Computed values

Pr8Ru3Ir2 in C2/m, no. 12 | r2SCAN, with independent particles | film's extinction coefficient k at 365 nm: 3.05 | film's refractive index n at 365 nm: 2.27
YTaC2 in R-3m, no. 166 | r2SCAN, with independent particles | film's extinction coefficient k at 365 nm: 1.66 | film's refractive index n at 365 nm: 2.24
Sc2Ni2Tl in Cmmm | r2SCAN, with independent particles | film's extinction coefficient k at 365 nm: 2.82 | film's refractive index n at 365 nm: 2.43
double perovskite Ba2YReO6 | r2SCAN, with independent particles | film's extinction coefficient k at 365 nm: 0.18 | film's refractive index n at 365 nm: 2.62
Pd5AlSb in P4/mmm, no. 123 | r2SCAN, with independent particles | film's extinction coefficient k at 365 nm: 2.63 | film's refractive index n at 365 nm: 1.60
Mg2Sn2AsP3 in C2, no. 5 | r2SCAN with the gap of HSE06, with independent particles | film's extinction coefficient k at 365 nm: 0.93 | film's refractive index n at 365 nm: 3.36
Fe6CoAl in R-3m | r2SCAN, with independent particles | film's extinction coefficient k at 365 nm: 2.82 | film's refractive index n at 365 nm: 2.53
Sr2IrGa in R3m, no. 160 | r2SCAN, with independent particles | film's extinction coefficient k at 365 nm: 1.93 | film's refractive index n at 365 nm: 1.18
TaVO4 in I41md, no. 109 | r2SCAN+U with the gap of HSE06, with independent particles | film's extinction coefficient k at 365 nm: 0.37 | film's refractive index n at 365 nm: 2.24
Ca2Pb3Bi3 in Pmmm, no. 47 | r2SCAN, with independent particles | film's extinction coefficient k at 365 nm: 2.83 | film's refractive index n at 365 nm: 1.29
ZrVF6 in Fm-3m, no. 225 | r2SCAN with the gap of HSE06, with independent particles | film's extinction coefficient k at 365 nm: 0.91 | film's refractive index n at 365 nm: 2.08
CuFeO3 in R-3, no. 148 | r2SCAN+U with the gap of HSE06, with independent particles | film's extinction coefficient k at 365 nm: 1.54 | film's refractive index n at 365 nm: 2.32
CrTi2O5 in P-1 | r2SCAN+U with the gap of HSE06, with independent particles | film's extinction coefficient k at 365 nm: 0.18 | film's refractive index n at 365 nm: 2.37
Y3VO6 in Cmc21, no. 36 | r2SCAN+U with the gap of HSE06, with independent particles | film's extinction coefficient k at 365 nm: 0.12 | film's refractive index n at 365 nm: 2.09
LiCl in P63mc | r2SCAN+rVV10 with the gap of HSE06, with independent particles | film's extinction coefficient k at 365 nm: 0.00 | film's refractive index n at 365 nm: 1.63
Pd4Ag3 in R-3m, no. 166 | r2SCAN, with independent particles | film's extinction coefficient k at 365 nm: 2.51 | film's refractive index n at 365 nm: 1.65
Ba4ZnO in Cmcm, no. 63 | r2SCAN, with independent particles | film's extinction coefficient k at 365 nm: 1.00 | film's refractive index n at 365 nm: 1.21
TiCrMn in Amm2, no. 38 | r2SCAN, with independent particles | film's extinction coefficient k at 365 nm: 3.64 | film's refractive index n at 365 nm: 3.12
Ca2InN in Cmcm, no. 63 | r2SCAN+rVV10, with independent particles | film's extinction coefficient k at 365 nm: 2.08 | film's refractive index n at 365 nm: 1.99
boron nitride in P63/mmc, no. 194 | r2SCAN+rVV10 with the gap of HSE06, with independent particles | film's extinction coefficient k at 365 nm: 0.00 | film's refractive index n at 365 nm: 1.97
CsHgIn6 in R-3m | r2SCAN, with independent particles | film's extinction coefficient k at 365 nm: 3.28 | film's refractive index n at 365 nm: 1.41
tetragonal tin monophosphide | r2SCAN+rVV10, with independent particles | film's extinction coefficient k at 365 nm: 3.77 | film's refractive index n at 365 nm: 2.54
MAX-phase Ta2GaC | r2SCAN, with independent particles | film's extinction coefficient k at 365 nm: 2.70 | film's refractive index n at 365 nm: 3.13
Sc5Sb4Se in Immm | r2SCAN, with independent particles | film's extinction coefficient k at 365 nm: 2.19 | film's refractive index n at 365 nm: 2.69